Calculated properties

HSEsol predicts that the (110) surface of Mg2NF (space group I41/amd) (7.4 Å film) has an ionization potential of 4.75 eV.
r2SCAN gives the neutral He_i defect in MnZrO3 (space group R3c) (40 atoms per supercell) a maximum displacement of a host atom from its unrelaxed position of 0.154 Å.
PBEsol gives a neutral Li interstitial in Cs2PaF7 (space group C2/c) (40-atom cell, from the pure elements) a formation enthalpy of -0.86 eV.
r2SCAN gives the Mg_Zr defect in CdI2-type zirconium ditelluride (substituted fraction x = 1/9) (remark: doubtful) an electronic density of states near the Fermi level (within about 0.4 eV) of 0.263 states/eV per atom.
PBEsol+DMFT gives TaFeCo4 (space group F-43m) a largest local d moment surviving at long times in the paramagnet of 2.430 Bohr magnetons and an instantaneous d-shell moment (maximum over sites) of 2.688 Bohr magnetons.
HISS predicts that Cu2MnSiS4 (space group I-42m) has a calculated band gap of 2.83 eV.
optB86b-vdW gives gray tin (tin) an electronic density of states near the Fermi level (within about 0.4 eV) of 0.098 states/eV per atom.
r2SCAN predicts that the Cl_S defect (site 1 of 4) in CsCr5S8 (space group C2/m) (doped with 12.5% chlorine) (remark: not the ground state) has an a-axis lattice constant of 18.30 Å, a b of 3.524 Å, a c-axis length of 8.881 Å, a doped-site bond distance d_avg, averaged over the 4 nearest neighbours of 2.586 Å and a change in average atomic volume of 2.254 %.
r²SCAN+D4 predicts that ordered Cd0.2Zn0.8Te(010) surface (space group Cm) (t_film = 6.5 Å) has a surface energy per unit area of 0.41 J/m2.
LDA+U gives the Bi_Zr defect in cubic zirconium vanadate (space group Pa-3) (substituted fraction x = 1/4) (remark: doubtful) a net spin magnetisation per cell of 0.000 Bohr magnetons and a largest single-site spin moment (m_max) of 0.000 Bohr magnetons.
DD-RSH-CAM gives a neutral Te vacancy (next to 2 Cd and 2 Zn) in CdZn3STe3 (space group Pmm2) (32-atom cell) a calculated widest gap in the density of states around E_F of 2.231 eV and a calculated HOMO-LUMO gap of 2.231 eV.
PBEsol gives Pd5Se4 (space group P21/c) an electronic density of states near the Fermi level (within about 0.4 eV) of 0.437 states/eV per atom.
r2SCAN gives Co5Si(110) surface (space group P4/mmm) (t_film = 3.6 Å) a net magnetic moment μ of 1.37 Bohr magnetons per atom.
rVV10 gives a 2D sheet of Mo2S2SeTe (space group C2/m) (2L) a reciprocal of the direction-averaged inverse hole effective mass of 2.360 m0.
PBEsol gives the (100) surface of MgCoB (space group P4/nmm) (10.5 Å film) a work function Φ of 4.19 eV.
r2SCAN gives the Si_C defect in a sheet of Nb2CSe2 (substituted fraction x = 1/9) an electronic density of states near the Fermi level (within about 0.4 eV) of 0.202 states/eV per atom.